{"formula": "Mo2Se3Te", "sg": "P-6m2, no. 187", "case": "Cl_{Te} center, 1 in 6", "xc": "HSE06+D3(BJ)", "remark": "doubtful", "net spin moment of the cell [μB]": 1}
{"formula": "LiMnPO4", "sg": "Cmcm, no. 63", "case": "v_{P}⁰ center, 28-atom cell", "xc": "DFT (PBEsol)", "remark": "not the ground state", "net spin moment of the cell [μB]": 15, "largest spin moment on one atom [μB]": 3.154}